Calculated properties

compound	space group	functional	alloy formation enthalpy from the P21/m parent compounds InAsS and InPS [meV atom⁻¹]
In4As3PS4	Cm	PBEsol	-0.788